Computed values

We ran DFT (r2SCAN) on Ca2Au5Si3 [Cmc21] and found that its calculated band gap Eg is 0.00 eV.
When monoclinic Al3Ag5 [C2/m, No. 12] is calculated with DFT (r2SCAN), the calculated band gap Eg is 0.00 eV.
We ran hybrid DFT (HSE06) on CsTlSbF5 [Cmcm] and found that its calculated band gap Eg is 5.36 eV.
We ran hybrid DFT (HSE06) on monoclinic CuC2N8·H2O [C2/c, No. 15] and found that its calculated band gap Eg is 4.39 eV.